Computed values

HSE06+D3 run on InGaCl6 in C2 finished: calculated minimum vertical band gap = 5.277 eV, VRH shear modulus G = 7.44 GPa, E_Hill = 19.21 GPa, ν_H = 0.291
BEEF-vdW run on RbBiCl6 in R-3m, using the CsBiCl6 cell parameters finished: calculated minimum vertical band gap = 0.565 eV